* RbFe(SO4)2 (#12): r2SCAN+U calculated direct band gap 2.57 eV
* Na2MnSn2S6 (#12): HSE calculated direct band gap 1.88 eV, calculated band gap with SOC 1.81 eV